First-principles data

Within DFT (r2SCAN), rhombohedral Zr3Pt2N2 (R-3m) is found to have a density ρ of 11.12 g/cm³, a cohesive energy per atom of 6.74 eV/atom and a DOS at EF of 0.531 per eV per atom.

Within DFT (r2SCAN), PdPtSe2 (P42/m) is found to have a density ρ of 9.52 g/cm³, an energy above the lowest-energy combination of other phases of 5 meV/atom and a cohesive energy per atom of 4.10 eV/atom.

Pt2Si (I4/mmm) was studied in DFT (r2SCAN), where its density ρ equals 15.00 g/cm³, its energy above the lowest-energy combination of other phases equals -72 meV/atom, its cohesive energy per atom equals 6.09 eV/atom and its DOS at EF equals 0.23 per eV per atom. When it is measured, the density is 16.268 g/cm³ (X-ray).

hexagonal Au2Ta4N3 (P6_3/mmc) was studied in DFT (PBEsol), where its density ρ equals 16.64 g/cm³, its energy above the lowest-energy combination of other phases equals 112 meV/atom and its DOS at EF equals 0.36 per eV per atom.

rhombohedral Ca3AgCdAs2Te2 (R3m) was studied in DFT (r2SCAN), where its density ρ equals 5.06 g/cm³, its energy above the lowest-energy combination of other phases equals 59 meV/atom, its cohesive energy per atom equals 3.43 eV/atom and its DOS at EF equals 0.30 per eV per atom.

tetragonal Ag2MgSiTe4 (I-42m) was studied in r²SCAN+rVV10, where its density ρ equals 5.24 g/cm³, its energy above the lowest-energy combination of other phases equals 29 meV/atom and its cohesive energy per atom equals 3.15 eV/atom.

Within DFT (r2SCAN), Ca3TbAu2As4 (R-3m) is found to have a density ρ of 6.79 g/cm³, an energy above the lowest-energy combination of other phases of 28 meV/atom and a DOS at EF of 0.26 per eV per atom.

Cs2CaSnI6 (P21/c) was studied in r²SCAN+rVV10, where its density ρ equals 4.36 g/cm³, its energy above the lowest-energy combination of other phases equals 20 meV/atom and its cohesive energy per atom equals 3.04 eV/atom.

monoclinic MgHf4MoN6 (C2/m) was studied in DFT (r2SCAN), where its density ρ equals 11.41 g/cm³, its cohesive energy per atom equals 6.76 eV/atom and its DOS at EF equals 0.092 per eV per atom.

Within r²SCAN+rVV10, triclinic Li3Mg2Zn7In3Se2S13 (P1) is found to have a density ρ of 3.74 g/cm³ and a cohesive energy per atom of 3.53 eV/atom.

Within r²SCAN+rVV10, monoclinic ordered AgAlTe0.5S1.5 (C2) is found to have a density ρ of 4.45 g/cm³, an energy above the lowest-energy combination of other phases of 70 meV/atom and a cohesive energy per atom of 3.94 eV/atom.

Within r²SCAN+rVV10, orthorhombic CsBiO2 (Pbcm) is found to have a density ρ of 6.50 g/cm³ and a cohesive energy per atom of 3.72 eV/atom.

monoclinic Ag3Zn2Al (P2_1/m) was studied in DFT (r2SCAN), where its density ρ equals 8.44 g/cm³, its cohesive energy per atom equals 2.56 eV/atom and its DOS at EF equals 0.248 per eV per atom.

Ni3Cu (R-3m) was studied in DFT (r2SCAN), where its density ρ equals 9.29 g/cm³, its energy above the lowest-energy combination of other phases equals 14 meV/atom, its cohesive energy per atom equals 4.43 eV/atom and its DOS at EF equals 0.95 per eV per atom.

orthorhombic TaSeCl (Pmn2_1) was studied in vdW-DF-cx, where its density ρ equals 7.58 g/cm³, its energy above the lowest-energy combination of other phases equals 25 meV/atom and its DOS at EF equals 0.18 per eV per atom.

Within DFT (r2SCAN), tetragonal BaLaZr3Ru2SnSe (P4/nmm) is found to have a density ρ of 6.84 g/cm³, an energy above the lowest-energy combination of other phases of 35 meV/atom, a cohesive energy per atom of 5.65 eV/atom and a DOS at EF of 0.26 per eV per atom.